We ran r²SCAN on the Li-Cu-Al compound LiCu2Al4 in R-3m and found that its enthalpy of formation is -0.25 eV per atom.
We ran Boltzmann equation in the hybrid HSE06, with Al's mass set to 80 on AlC2P in I-42d (temperature: 300, mass of: Al, mass: 80.0) and found that its wave-like tunneling fraction of κL at 300 K from the HSE06 Boltzmann transport equation with one element's atomic mass altered is 0.21 %, its 4ph share of the total scattering rate of heat-carrying phonons at 300 K (HSE06 phonon BTE, mass substitution on one element) is 1.7 %, its median mean free path for heat conduction at 300 K from the phonon Boltzmann equation with HSE06 and a modified mass for one element is 921.8 nm, its a-axis phonon thermal conductivity κph at T = 300 K from HSE06 Boltzmann transport with one element's mass artificially changed is 150.73 W m⁻¹ K⁻¹, its κL along b at 300 K (BTE, HSE06, one element's mass modified) is 150.73 W m⁻¹ K⁻¹ and its HSE06 phonon thermal conductivity in the c direction at 300 K from the Boltzmann transport equation with the mass of one atomic species changed is 129.50 W m⁻¹ K⁻¹.